Calculated properties

Compound	Space group	Case	experiment	Functional	Remark	Net magnetic moment [μB/atom]
KMnP	P4/nmm, no. 129	+3% biaxial strain in the (001) plane	-	PW91	not the ground state	0.52
ilmenite CoMnO3	-	+1.6% biaxial strain in the (0001) plane	unstrained CoMnO3 (ilmenite, R-3): saturation moment per atom = 0.144 μB (extrapolated to 0 K and infinite field)	GGA-PBEsol	not the ground state	1.18
CoCuLi4O4	P2/m, no. 10	+0.5% biaxial strain in the (001) plane	-	GGA-PBE	-	0.20
Co2Mn2N	P4/mmm, no. 123	+2% biaxial strain in the (110) plane	-	AM05	-	1.37
Mn2NbO6Ru	R3, no. 146	-	-	PW91	not the ground state	0.90
CrCsF6K	P63mc, no. 186	-	-	r²SCAN	-	0.22
C2CrTi	P4/mmm, no. 123	on the lattice of TiNbC2	-	LDA	-	0.34
CdCoO2	Cmmm, no. 65	-	-	GGA-PBE	-	0.00
SrAsFeSnO6	R3	-	-	GGA-PBE	-	0.50
Fe2Cu2InAl	P-6m2	-	-	PW91	-	0.75
CuAsF4	Cmmm	at 12 GPa	-	PBE+D4	-	0.04
Co2Ir	P-3m1, no. 164	+2.4% uniaxial strain along [0001]	-	r²SCAN	not the ground state	1.45
AsMn2O6Sb	R3m, no. 160	-	-	GGA-PBE	-	0.80
Fe3GaO6	R3	-1% biaxial strain in the (0001) plane	-	mBJ	-	0.50
Ni2WSn	Fm-3m	on the lattice of Ni2MnSn	-	GGA-PBEsol	-	0.00
Cr3SiO8	Pmmm	+1.6% uniaxial strain along [001]	-	GGA-PBE	-	0.50
FeMnNi2	Pmmm, no. 47	+2% biaxial strain in the (001) plane	-	AM05	-	0.00
CrPS4	-	sheet, +1% biaxial strain in its plane	-	GGA-PBE	-	0.50
FeMnNiPt	Pmmm, no. 47	+3% biaxial strain in the (010) plane	-	GGA-PBE	not the ground state	1.43
AgCoCu3	Imm2, no. 44	-1.5% uniaxial strain along [010], other dimensions held	-	GGA-PBE	-	0.32
FeAlNP	P3m1	-	-	LDA	not the ground state	0.90
AuMn	Pm-3m, no. 221	-	-	GGA-PBEsol	not the ground state	2.02
rutile O2V	-	-	-	GGA-PBE	-	0.33
Pb2TiTaO6	P4/mmm	on the lattice of Ba2TiTaO6	-	GGA-PBE	-	0.08
tetrataenite (FeNi)	-	-1% uniaxial strain along [110]	unstrained Fe0.5Ni0.5 (alloy, Fm-3m): saturation moment per atom = 1.56 μB (single crystal, 300 K, disordered, volume magnetization)	LDA	-	1.47
ordered FeSe0.25Te0.75	P4mm, no. 99	-	-	PBE+D3(BJ)	-	0.98
wolframite NiO4W	-	+1.5% biaxial strain in the (001) plane, other dimensions held	-	r²SCAN	-	0.33
NiPt3Pd2Au2	Fmm2	+2.25% biaxial strain in the (010) plane	-	GGA-PBE	-	0.22
Co2Cr3NiO8	R-3m, no. 166	-	-	r²SCAN	-	0.28
NiAs-type CrSb	P63/mmc	-	-	LDA	-	1.30
MoO5V	P4/n, no. 85	-	-	LDA	-	0.10
Fe3Na3O8Pt	R-3m, no. 166	on the lattice of Na3Fe3NiO8	-	GGA-PBEsol	-	0.20